{"compound": "IrSnO₄", "space_group": "Cmmm, #65", "method": "r2SCAN", "plasma frequency ωp [eV]": 0.98, "rms electron group velocity at EF [×10⁵ m/s]": 1.88, "product of electrical resistivity ρ and carrier mean free path λ [×10⁻¹⁶ Ω m²]": 104, "minimum unscreened plasma frequency [eV]": 0.60, "largest intraband plasma frequency [eV]": 1.46, "resistivity × MFP along the best axis [×10⁻¹⁶ Ω m²]": 50.9}
{"compound": "RbNbNiS3", "space_group": "P21/m", "method": "r2SCAN", "plasma frequency ωp [eV]": 0.43, "rms electron group velocity at EF [×10⁵ m/s]": 1.69, "product of electrical resistivity ρ and carrier mean free path λ [×10⁻¹⁶ Ω m²]": 548, "minimum unscreened plasma frequency [eV]": 0.15, "largest intraband plasma frequency [eV]": 0.65, "resistivity × MFP along the best axis [×10⁻¹⁶ Ω m²]": 258}